Computed values

Formula & Symmetry & System & Theory & Result \\
\hline
InScO3 & P63/mmc & +1.5% biaxial strain in the (0001) plane, other dimensions held & GLLB-SC & calculated E$_g$^dir 4.481 eV \\
SnGe9 & Imm2 & - & r2SCAN & distance from Sn to its farthest first-shell neighbor 2.632 Å \\
CdPbSTe & R3m, No. 160 & - & SCAN & calculated E$_g$^dir 1.126 eV \\
Sn3Ge5 & Cm & +2.25% shear strain between [010] and [100] & RPBE & electronic DOS in a window of about ±0.2 eV centered on the Fermi energy 0.132 states/eV per atom; energy relative to the unstrained structure 1.149 meV per atom; shear stress 0.538 GPa \\